Calculated properties

Calculations on Ca2TiSbO6 in P4/mmm, no. 123 with SevenNet-0 (machine-learned potential) yield a wavenumber of the lowest-lying optical phonon at the Brillouin zone centre (negative if imaginary) of -132.1 cm-1.

Calculations on B3 ZnO (+1.5% axial strain in the [111] direction) with GGA-PBEsol yield a wavenumber of the lowest-lying optical phonon at the Brillouin zone centre (negative if imaginary) of 379.6 cm-1.